1. anatase (TiO₂), yttrium-on-titanium substitution paired with an yttrium-on-titanium substitution, charge -1, spin 1/2, about C1 symmetry, nucleus: Ti with 6 O at 1.80 to 2.25 Å, 2.25 Å from the atom with the most spin: r2SCAN on HSE06 geometries nuclear quadrupole coupling constant C_Q of ⁴⁷Ti -35.0 MHz, spin-up minus spin-down electron count in the atom's Voronoi cell -0.011 electrons